* VSnS4 (space group C2/m): PBE+D3(BJ) mean distance from the V site to its 6 nearest neighbours 2.388 Å
* HfV3O8 (space group P2/m): DFT (PBE) mean distance from the V site to its 6 nearest neighbours 1.957 Å
* WVN2 (space group C2/c): DFT (PBEsol) mean distance from the V site to its 6 nearest neighbours 2.107 Å
* HfVNb2N4 (space group P2/m): DFT (LDA) mean distance from the V site to its 6 nearest neighbours 2.109 Å
* VMo3S6Se2 (space group Pm): PBE+D3(BJ) mean distance from the V site to its 6 nearest neighbours 2.383 Å
* Ca2VPtO6 (space group C2/m): DFT (PBEsol) mean distance from the V site to its 6 nearest neighbours 1.954 Å
* vanadium pentoxide (V2O5) (space group Cmmm), on the lattice of Ta2O5: DFT (PBEsol) mean distance from the V site to its 6 nearest neighbours 2.006 Å